Relaxed structures from a DFT study of SiCl4 adsorbed on Si-terminated C54-TiSi2(111) precovered with 3.7 N(CH3)2 per nm²

They can include metastable forms and reference structures, such as a clean host or a free molecule. Learned potentials proposed many of the starting structures, and made any amorphous part.

A slab (C10Cl4H30N5Si49Ti24), relaxed in rev-vdW-DF2 with the first 30 atoms held:
122
Lattice="11.8869 0 0 -3.2621 11.4608 0 0 0 27.5" pbc="T T F"
Si 0.07 2.651 6
Si 6.014 2.651 6
Si 2.945 6.471 6
Si 8.889 6.471 6
Si -0.123 10.292 6
Si 5.82 10.292 6
Si 3.042 1.896 6.934
Si 8.986 1.896 6.934
Si -0.026 5.716 6.934
Si 5.917 5.716 6.934
Si 2.849 9.536 6.934
Si 8.792 9.536 6.934
Ti 5.072 0.384 7.256
Ti 11.016 0.384 7.256
Ti 2.004 4.204 7.256
Ti 7.947 4.204 7.256
Ti -1.065 8.024 7.256
Ti 4.879 8.024 7.256
Ti -0.968 3.448 8.19
Ti 4.975 3.448 8.19
Ti 1.907 7.269 8.19
Ti 7.85 7.269 8.19
Ti -1.162 11.089 8.19
Ti 4.782 11.089 8.19
Si 1.062 1.936 8.512
Si 7.005 1.936 8.512
Si 3.937 5.757 8.512
Si 9.88 5.757 8.512
Si 0.868 9.577 8.512
Si 6.812 9.577 8.512
Si 9.934 1.198 9.445
Si 6.874 5.033 9.45
Si -2.155 8.844 9.444
Si 3.987 1.209 9.455
Si 0.917 5.021 9.453
Si 3.79 8.834 9.453
Si 2.913 3.458 9.736
Si 8.872 3.453 9.711
Si -0.146 7.277 9.721
Si 5.798 7.277 9.741
Si 2.732 11.085 9.705
Si 8.672 11.098 9.738
Si 5.914 2.702 10.539
Si -0.05 2.724 10.564
Si 2.825 6.546 10.572
Si 8.781 6.521 10.586
Si -0.247 10.329 10.573
Si 5.713 10.364 10.56
Ti 1.979 1.163 11.112
Ti 7.94 1.186 11.094
Ti -1.073 5.017 11.134
Ti 4.869 4.996 11.128
Ti 7.739 8.821 11.115
Ti 1.798 8.85 11.151
Ti 4.973 0.385 11.872
Ti 7.862 4.234 11.875
Ti -1.194 8.014 11.896
Ti 10.91 0.385 11.998
Ti 1.901 4.21 12.004
Ti 4.796 8.012 12.007
Si 3.881 2.674 12.146
Si 9.877 2.756 12.208
Si 6.872 6.519 12.196
Si 0.861 6.579 12.235
Si -2.173 10.328 12.198
Si 3.75 10.384 12.191
Si 0.313 2.363 12.911
Si 6.196 2.572 12.899
Si 3.186 6.197 12.924
Si 6.067 9.995 12.908
Si 0.102 10.157 13.12
Si 9.149 6.31 13.186
N 1.167 3.407 14.12
N 4.035 7.256 14.126
N 6.826 11.133 14.094
H 8.443 1.017 14.193
H -0.424 4.794 14.333
H 2.453 8.66 14.318
H 2.628 1.892 14.447
H 5.498 5.748 14.469
H 8.335 9.705 14.529
H 2.154 11.301 14.686
C 9.218 0.592 14.844
C 0.368 4.333 14.936
H 7.689 4.522 14.856
N 9.194 5.99 14.913
C 3.24 8.2 14.928
N 0.294 10.318 14.864
C 2.144 2.717 14.987
C 5.013 6.577 15.001
C 7.79 10.52 15.026
H -1.071 7.277 15.242
H 9.82 1.421 15.257
H 2.925 3.429 15.311
H 1.017 5.131 15.338
H 5.795 7.293 15.315
H 3.896 8.998 15.319
H -1.536 9.431 15.362
C 1.375 11.092 15.44
H 8.518 11.28 15.359
C 8.37 5.004 15.576
H 8.729 0.056 15.68
H 4.28 0.605 15.833
H -0.098 3.798 15.788
C -1.808 6.695 15.816
H 2.767 7.683 15.786
C -0.707 9.96 15.845
H 1.64 2.309 15.885
H 4.511 6.178 15.904
H 7.269 10.113 15.914
H 8.99 4.207 16.035
H 1.846 10.548 16.282
H 7.759 5.457 16.384
H -1.112 10.86 16.354
H -1.258 5.987 16.467
H 9.525 7.387 16.482
H -0.282 9.302 16.63
Cl 6.606 2.251 16.726
Si 7.529 1.51 18.379
Cl 9.485 2.088 18.395
Cl 4.173 10.932 18.361
Cl 6.604 2.204 20.055

A slab (C10Cl4H30N5Si49Ti24), relaxed in rev-vdW-DF2 with the first 30 atoms held:
122
Lattice="11.8869 0 0 -3.2621 11.4608 0 0 0 27.5" pbc="T T F"
Si 0.07 2.651 6
Si 6.014 2.651 6
Si 2.945 6.471 6
Si 8.889 6.471 6
Si -0.123 10.292 6
Si 5.82 10.292 6
Si 3.042 1.896 6.934
Si 8.986 1.896 6.934
Si -0.026 5.716 6.934
Si 5.917 5.716 6.934
Si 2.849 9.536 6.934
Si 8.792 9.536 6.934
Ti 5.072 0.384 7.256
Ti 11.016 0.384 7.256
Ti 2.004 4.204 7.256
Ti 7.947 4.204 7.256
Ti -1.065 8.024 7.256
Ti 4.879 8.024 7.256
Ti -0.968 3.448 8.19
Ti 4.975 3.448 8.19
Ti 1.907 7.269 8.19
Ti 7.85 7.269 8.19
Ti -1.162 11.089 8.19
Ti 4.782 11.089 8.19
Si 1.062 1.936 8.512
Si 7.005 1.936 8.512
Si 3.937 5.757 8.512
Si 9.88 5.757 8.512
Si 0.868 9.577 8.512
Si 6.812 9.577 8.512
Si 9.933 1.198 9.445
Si 6.874 5.033 9.45
Si -2.155 8.844 9.444
Si 3.987 1.209 9.454
Si 0.917 5.021 9.453
Si 3.79 8.835 9.453
Si 2.913 3.458 9.736
Si 8.872 3.453 9.711
Si -0.146 7.277 9.721
Si 5.798 7.277 9.741
Si 2.732 11.085 9.705
Si 8.672 11.099 9.739
Si 5.914 2.702 10.538
Si -0.05 2.724 10.564
Si 2.825 6.546 10.572
Si 8.78 6.522 10.586
Si -0.247 10.329 10.573
Si 5.713 10.364 10.561
Ti 1.979 1.163 11.112
Ti 7.94 1.187 11.094
Ti -1.074 5.017 11.134
Ti 4.869 4.997 11.128
Ti 7.739 8.822 11.116
Ti 1.798 8.85 11.151
Ti 4.973 0.385 11.871
Ti 7.862 4.235 11.875
Ti -1.193 8.015 11.896
Ti 10.91 0.386 11.998
Ti 1.901 4.211 12.004
Ti 4.796 8.013 12.007
Si 3.881 2.675 12.146
Si 9.876 2.757 12.209
Si 6.871 6.519 12.196
Si 0.86 6.58 12.235
Si -2.173 10.328 12.198
Si 3.749 10.384 12.191
Si 0.313 2.363 12.911
Si 6.196 2.572 12.898
Si 3.185 6.199 12.924
Si 6.066 9.997 12.909
Si 0.102 10.157 13.119
Si 9.149 6.314 13.184
N 1.168 3.407 14.12
N 4.035 7.257 14.126
N 6.824 11.134 14.097
H 8.439 1.016 14.199
H -0.423 4.794 14.334
H 2.455 8.663 14.318
H 2.63 1.892 14.446
H 5.495 5.746 14.469
H 8.333 9.707 14.53
H 2.147 11.307 14.691
C 9.216 0.592 14.849
H 7.676 4.537 14.849
C 0.369 4.332 14.937
N 9.191 5.994 14.91
C 3.242 8.202 14.928
N 0.291 10.315 14.863
C 2.146 2.717 14.986
C 5.012 6.577 15.001
C 7.789 10.522 15.027
H -1.064 7.266 15.243
H 9.817 1.423 15.259
H 2.926 3.428 15.311
H 1.018 5.13 15.338
H 5.796 7.29 15.313
H 3.899 8.999 15.319
H -1.537 9.421 15.357
C 1.37 11.089 15.444
H 8.518 11.281 15.359
C 8.362 5.009 15.57
H 8.73 0.058 15.687
H 4.271 0.597 15.846
H -0.097 3.797 15.788
C -1.805 6.689 15.815
H 2.768 7.685 15.786
C -0.709 9.949 15.843
H 1.642 2.308 15.884
H 4.51 6.179 15.904
H 7.27 10.115 15.917
H 8.978 4.205 16.022
H 1.845 10.54 16.281
H 7.757 5.462 16.383
H -1.116 10.844 16.357
H -1.262 5.975 16.465
H 9.532 7.384 16.483
H -0.282 9.287 16.623
Cl 6.564 2.3 16.677
Si 7.464 1.613 18.366
Cl 9.421 2.188 18.389
Cl 4.109 11.035 18.413
Cl 6.522 2.367 20.008

A slab (C10Cl4H30N5Si49Ti24), relaxed in rev-vdW-DF2 with the first 30 atoms held:
122
Lattice="11.8869 0 0 -3.2621 11.4608 0 0 0 27.5" pbc="T T F"
Si 0.07 2.651 6
Si 6.014 2.651 6
Si 2.945 6.471 6
Si 8.889 6.471 6
Si -0.123 10.292 6
Si 5.82 10.292 6
Si 3.042 1.896 6.934
Si 8.986 1.896 6.934
Si -0.026 5.716 6.934
Si 5.917 5.716 6.934
Si 2.849 9.536 6.934
Si 8.792 9.536 6.934
Ti 5.072 0.384 7.256
Ti 11.016 0.384 7.256
Ti 2.004 4.204 7.256
Ti 7.947 4.204 7.256
Ti -1.065 8.024 7.256
Ti 4.879 8.024 7.256
Ti -0.968 3.448 8.19
Ti 4.975 3.448 8.19
Ti 1.907 7.269 8.19
Ti 7.85 7.269 8.19
Ti -1.162 11.089 8.19
Ti 4.782 11.089 8.19
Si 1.062 1.936 8.512
Si 7.005 1.936 8.512
Si 3.937 5.757 8.512
Si 9.88 5.757 8.512
Si 0.868 9.577 8.512
Si 6.812 9.577 8.512
Si 4 1.212 9.45
Si 6.856 5.024 9.445
Si 3.796 8.838 9.446
Si 9.929 1.2 9.453
Si 0.916 5.014 9.453
Si -2.151 8.848 9.454
Si 2.924 3.456 9.742
Si 8.866 3.456 9.72
Si -0.143 7.264 9.704
Si 5.797 7.279 9.741
Si 2.735 11.093 9.71
Si 8.663 11.098 9.736
Si -0.225 10.342 10.534
Si -0.049 2.725 10.572
Si 5.905 2.702 10.587
Si 2.838 6.543 10.561
Si 8.764 6.507 10.573
Si 5.701 10.364 10.565
Ti 1.996 1.175 11.128
Ti 7.938 1.196 11.134
Ti 4.864 5.003 11.12
Ti 1.802 8.826 11.094
Ti 7.729 8.803 11.112
Ti -1.078 5.028 11.15
Ti 4.987 0.413 11.874
Ti 7.818 4.192 11.895
Ti -1.166 8.024 11.87
Ti 10.914 0.388 12.005
Ti 1.922 4.192 12.008
Ti 4.772 8.026 12.001
Si -2.255 10.313 12.148
Si 4 2.699 12.199
Si 9.874 2.757 12.233
Si 6.841 6.507 12.202
Si 0.872 6.562 12.189
Si 3.74 10.396 12.208
Si 0.313 2.374 12.923
Si 3.184 6.185 12.913
Si 6.065 10 12.912
Si 0.062 10.207 12.888
Si 9.118 6.324 13.116
Si 6.282 2.483 13.186
N 1.163 3.432 14.125
N 3.937 7.315 14.111
N 6.922 11.041 14.12
H 2.299 8.668 14.219
H 8.598 0.971 14.336
H -0.418 4.835 14.316
H 8.391 9.531 14.447
H 2.624 1.924 14.466
H 5.445 5.882 14.531
H -0.71 7.436 14.701
H 4.798 0.723 14.842
C 9.389 0.508 14.938
N 6.333 2.153 14.911
C 0.368 4.375 14.927
N 9.311 6.46 14.861
C 3.072 8.237 14.868
C 2.138 2.751 15
C 4.904 6.696 15.035
C 7.899 10.352 14.988
H 10.042 1.304 15.338
H 7.971 3.416 15.25
H 2.919 3.465 15.317
H 1.024 5.172 15.32
H 7.473 5.582 15.344
H 3.68 9.063 15.279
H 8.673 11.067 15.317
C -1.492 7.222 15.45
H 5.637 7.451 15.368
C 5.474 1.196 15.572
H 2.582 7.708 15.707
C 7.221 2.848 15.819
H -0.107 3.856 15.784
C 8.301 6.106 15.834
H -1.851 8.191 15.849
H 5.662 11.436 15.79
H 1.635 2.348 15.9
H 4.386 6.284 15.924
H 7.395 9.938 15.883
H 6.064 0.387 16.053
H -1.028 6.666 16.288
H 7.897 7.007 16.342
H 4.859 1.674 16.362
Cl -0.366 10.6 16.406
H 7.752 2.133 16.478
H 6.671 3.55 16.478
H 8.717 5.445 16.621
Si -0.33 9.885 18.308
Cl 0.905 8.264 18.397
Cl -2.212 9.329 18.866
Cl 0.359 11.324 19.576

A slab (C10Cl4H30N5Si49Ti24), relaxed in rev-vdW-DF2 with the first 30 atoms held:
122
Lattice="11.8869 0 0 -3.2621 11.4608 0 0 0 27.5" pbc="T T F"
Si 0.07 2.651 6
Si 6.014 2.651 6
Si 2.945 6.471 6
Si 8.889 6.471 6
Si -0.123 10.292 6
Si 5.82 10.292 6
Si 3.042 1.896 6.934
Si 8.986 1.896 6.934
Si -0.026 5.716 6.934
Si 5.917 5.716 6.934
Si 2.849 9.536 6.934
Si 8.792 9.536 6.934
Ti 5.072 0.384 7.256
Ti 11.016 0.384 7.256
Ti 2.004 4.204 7.256
Ti 7.947 4.204 7.256
Ti -1.065 8.024 7.256
Ti 4.879 8.024 7.256
Ti -0.968 3.448 8.19
Ti 4.975 3.448 8.19
Ti 1.907 7.269 8.19
Ti 7.85 7.269 8.19
Ti -1.162 11.089 8.19
Ti 4.782 11.089 8.19
Si 1.062 1.936 8.512
Si 7.005 1.936 8.512
Si 3.937 5.757 8.512
Si 9.88 5.757 8.512
Si 0.868 9.577 8.512
Si 6.812 9.577 8.512
Si 3.999 1.213 9.45
Si 6.856 5.024 9.445
Si 3.797 8.838 9.446
Si 9.929 1.2 9.453
Si 0.916 5.014 9.453
Si -2.151 8.848 9.454
Si 2.924 3.456 9.742
Si 8.866 3.456 9.721
Si -0.143 7.265 9.704
Si 5.797 7.278 9.74
Si 2.735 11.093 9.71
Si 8.663 11.098 9.736
Si -0.226 10.342 10.533
Si -0.049 2.725 10.572
Si 5.905 2.702 10.587
Si 2.838 6.543 10.561
Si 8.764 6.508 10.574
Si 5.7 10.364 10.564
Ti 1.996 1.176 11.128
Ti 7.938 1.196 11.134
Ti 4.863 5.003 11.12
Ti 1.802 8.826 11.094
Ti 7.729 8.803 11.111
Ti -1.078 5.028 11.15
Ti 4.986 0.413 11.873
Ti 7.818 4.192 11.897
Ti -1.167 8.023 11.871
Ti 10.913 0.389 12.005
Ti 1.922 4.193 12.008
Ti 4.772 8.027 12
Si -2.256 10.314 12.147
Si 4 2.699 12.199
Si 9.873 2.758 12.235
Si 6.841 6.508 12.201
Si 0.872 6.563 12.191
Si 3.739 10.396 12.207
Si 0.311 2.377 12.924
Si 3.184 6.187 12.914
Si 6.063 10.001 12.911
Si 0.063 10.204 12.887
Si 9.117 6.328 13.121
Si 6.28 2.482 13.186
N 1.161 3.436 14.125
N 3.941 7.317 14.11
N 6.918 11.043 14.12
H 2.302 8.668 14.222
H 8.592 0.973 14.334
H -0.419 4.842 14.315
H 8.391 9.538 14.448
H 2.621 1.927 14.469
H 5.45 5.883 14.527
H -0.735 7.471 14.717
H 4.79 0.71 14.824
C 9.383 0.509 14.936
N 6.326 2.138 14.91
C 0.365 4.38 14.927
N 9.304 6.459 14.867
C 3.078 8.238 14.869
C 2.136 2.756 15.002
C 4.911 6.697 15.032
C 7.895 10.356 14.989
H 10.035 1.304 15.339
H 7.966 3.393 15.267
H 2.917 3.47 15.318
H 1.021 5.175 15.322
H 7.476 5.553 15.34
H 3.686 9.065 15.277
H 8.665 11.073 15.321
H 5.644 7.452 15.363
C -1.51 7.229 15.465
C 5.463 1.178 15.56
H 2.591 7.709 15.711
C 7.208 2.826 15.827
H -0.112 3.86 15.781
C 8.3 6.077 15.837
H 5.654 11.435 15.787
H 1.632 2.355 15.902
H 4.395 6.285 15.922
H -1.885 8.182 15.885
H 7.389 9.939 15.882
H 6.05 0.366 16.039
H 4.844 1.652 16.349
H -1.031 6.665 16.291
H 7.888 6.965 16.361
Cl -0.406 10.611 16.373
H 7.731 2.107 16.488
H 6.656 3.529 16.484
H 8.726 5.407 16.611
Si -0.316 9.964 18.298
Cl 0.936 8.357 18.411
Cl -2.178 9.414 18.923
Cl 0.391 11.455 19.496

A slab (C10Cl4H30N5Si49Ti24), relaxed in rev-vdW-DF2 with the first 30 atoms held:
122
Lattice="11.8869 0 0 -3.2621 11.4608 0 0 0 27.5" pbc="T T F"
Si 0.07 2.651 6
Si 6.014 2.651 6
Si 2.945 6.471 6
Si 8.889 6.471 6
Si -0.123 10.292 6
Si 5.82 10.292 6
Si 3.042 1.896 6.934
Si 8.986 1.896 6.934
Si -0.026 5.716 6.934
Si 5.917 5.716 6.934
Si 2.849 9.536 6.934
Si 8.792 9.536 6.934
Ti 5.072 0.384 7.256
Ti 11.016 0.384 7.256
Ti 2.004 4.204 7.256
Ti 7.947 4.204 7.256
Ti -1.065 8.024 7.256
Ti 4.879 8.024 7.256
Ti -0.968 3.448 8.19
Ti 4.975 3.448 8.19
Ti 1.907 7.269 8.19
Ti 7.85 7.269 8.19
Ti -1.162 11.089 8.19
Ti 4.782 11.089 8.19
Si 1.062 1.936 8.512
Si 7.005 1.936 8.512
Si 3.937 5.757 8.512
Si 9.88 5.757 8.512
Si 0.868 9.577 8.512
Si 6.812 9.577 8.512
Si 9.934 1.198 9.446
Si 6.875 5.032 9.45
Si -2.156 8.844 9.445
Si 3.986 1.21 9.454
Si 0.916 5.021 9.453
Si 3.791 8.835 9.453
Si 2.912 3.458 9.736
Si 8.872 3.454 9.71
Si -0.147 7.277 9.721
Si 5.799 7.277 9.741
Si 2.732 11.085 9.702
Si 8.673 11.1 9.741
Si 5.913 2.701 10.539
Si -0.05 2.724 10.565
Si 2.824 6.547 10.571
Si 8.78 6.522 10.587
Si -0.249 10.331 10.572
Si 5.715 10.365 10.559
Ti 1.979 1.165 11.114
Ti 7.938 1.185 11.093
Ti -1.074 5.017 11.135
Ti 4.869 4.996 11.125
Ti 7.74 8.823 11.12
Ti 1.796 8.852 11.151
Ti 4.978 0.391 11.866
Ti 7.863 4.236 11.874
Ti -1.195 8.012 11.898
Ti 10.91 0.386 12.001
Ti 1.9 4.211 12.003
Ti 4.795 8.012 12.006
Si 3.881 2.675 12.148
Si 9.874 2.756 12.207
Si 6.87 6.519 12.194
Si 0.862 6.579 12.231
Si -2.168 10.331 12.205
Si 3.749 10.382 12.183
Si 0.309 2.367 12.914
Si 6.196 2.58 12.899
Si 3.188 6.193 12.921
Si 6.06 10 12.909
Si 0.117 10.143 13.106
Si 9.145 6.309 13.192
N 1.162 3.42 14.118
N 4.038 7.252 14.123
N 6.807 11.137 14.102
H 8.407 0.998 14.198
H -0.43 4.808 14.328
H 2.453 8.651 14.315
H 2.619 1.902 14.455
H 5.502 5.745 14.464
H 8.31 9.704 14.535
H 2.241 11.228 14.649
C 9.201 0.604 14.846
N 0.337 10.339 14.845
C 0.366 4.353 14.93
H 7.698 4.521 14.894
N 9.188 6.008 14.924
C 3.24 8.192 14.926
C 2.139 2.734 14.989
C 5.017 6.574 14.996
C 7.772 10.523 15.031
H 9.797 1.455 15.217
H -1.11 7.342 15.232
H 2.923 3.445 15.305
H 1.017 5.155 15.32
H 5.798 7.291 15.309
H 3.895 8.989 15.319
H -1.522 9.522 15.364
C 1.442 11.1 15.399
H 8.506 11.279 15.359
C 8.365 5.032 15.607
H 8.738 0.092 15.712
H 4.389 0.65 15.73
H -0.093 3.826 15.789
C -1.829 6.747 15.815
H 2.767 7.672 15.781
C -0.695 10.075 15.824
H 1.635 2.337 15.891
H 4.516 6.175 15.899
H 7.252 10.122 15.924
H 8.988 4.256 16.1
H -1.098 11.017 16.248
H 1.872 10.579 16.278
H 7.741 5.505 16.393
H -1.257 6.063 16.474
H 9.487 7.434 16.474
H -0.301 9.477 16.671
Cl 11.077 1.589 18.029
Cl 8.919 9.98 18.688
Cl 2.36 1.123 18.906
Si 0.448 0.487 19.194
Cl -0.061 0.724 21.15

A slab (C10H30N5Si48Ti24), relaxed in rev-vdW-DF2 with the first 30 atoms held:
117
Lattice="11.8869 0 0 -3.2621 11.4608 0 0 0 27.5" pbc="T T F"
Si 0.07 2.651 6
Si 6.014 2.651 6
Si 2.945 6.471 6
Si 8.889 6.471 6
Si -0.123 10.292 6
Si 5.82 10.292 6
Si 3.042 1.896 6.934
Si 8.986 1.896 6.934
Si -0.026 5.716 6.934
Si 5.917 5.716 6.934
Si 2.849 9.536 6.934
Si 8.792 9.536 6.934
Ti 5.072 0.384 7.256
Ti 11.016 0.384 7.256
Ti 2.004 4.204 7.256
Ti 7.947 4.204 7.256
Ti -1.065 8.024 7.256
Ti 4.879 8.024 7.256
Ti -0.968 3.448 8.19
Ti 4.975 3.448 8.19
Ti 1.907 7.269 8.19
Ti 7.85 7.269 8.19
Ti -1.162 11.089 8.19
Ti 4.782 11.089 8.19
Si 1.062 1.936 8.512
Si 7.005 1.936 8.512
Si 3.937 5.757 8.512
Si 9.88 5.757 8.512
Si 0.868 9.577 8.512
Si 6.812 9.577 8.512
Si 9.934 1.198 9.445
Si 6.875 5.033 9.449
Si -2.156 8.844 9.446
Si 3.986 1.209 9.454
Si 0.916 5.022 9.453
Si 3.79 8.835 9.453
Si 2.912 3.458 9.735
Si 8.871 3.453 9.71
Si -0.147 7.278 9.722
Si 5.798 7.277 9.74
Si 2.732 11.085 9.703
Si 8.673 11.1 9.741
Si 5.914 2.702 10.538
Si -0.05 2.725 10.563
Si 2.824 6.547 10.57
Si 8.781 6.523 10.587
Si -0.248 10.329 10.575
Si 5.714 10.364 10.56
Ti 1.979 1.165 11.113
Ti 7.94 1.186 11.095
Ti -1.074 5.018 11.135
Ti 4.869 4.997 11.125
Ti 7.739 8.823 11.121
Ti 1.797 8.851 11.151
Ti 4.975 0.389 11.867
Ti 7.861 4.235 11.873
Ti -1.194 8.014 11.901
Ti 10.911 0.387 12.001
Ti 1.9 4.212 12.002
Ti 4.796 8.015 12.006
Si 3.881 2.676 12.145
Si 9.875 2.756 12.207
Si 6.87 6.519 12.194
Si 0.861 6.58 12.233
Si -2.169 10.331 12.204
Si 3.749 10.385 12.187
Si 0.311 2.368 12.91
Si 6.196 2.575 12.898
Si 3.187 6.196 12.919
Si 6.06 10.007 12.912
Si 0.108 10.166 13.123
Si 9.144 6.305 13.188
N 1.165 3.415 14.117
N 4.034 7.256 14.121
N 6.821 11.132 14.11
H 8.452 1.03 14.22
H -0.423 4.805 14.329
H 2.45 8.657 14.31
H 2.624 1.897 14.446
H 5.497 5.749 14.466
H 8.326 9.694 14.526
H 2.204 11.284 14.656
C 9.225 0.598 14.867
C 0.369 4.344 14.931
H 7.675 4.524 14.875
N 9.182 5.992 14.918
C 3.236 8.198 14.922
N 0.322 10.351 14.864
C 2.143 2.726 14.984
C 5.012 6.58 14.996
C 7.788 10.508 15.031
H -1.101 7.304 15.234
H 9.838 1.422 15.273
H 2.925 3.436 15.304
H 1.02 5.143 15.328
H 5.794 7.295 15.308
H 3.89 8.995 15.316
H -1.511 9.486 15.388
C 1.429 11.107 15.421
H 8.521 11.261 15.365
C 8.347 5.021 15.593
H 8.736 0.073 15.711
H 4.367 0.636 15.804
H -0.095 3.813 15.786
C -1.829 6.717 15.814
H 2.761 7.678 15.777
H 1.639 2.321 15.883
H 4.511 6.182 15.899
C -0.672 10.01 15.859
H 7.27 10.096 15.92
H 8.961 4.234 16.078
H 1.894 10.559 16.264
H 7.729 5.495 16.382
H -1.064 10.916 16.366
H -1.269 6.025 16.473
H 9.494 7.41 16.473
H -0.245 9.352 16.643
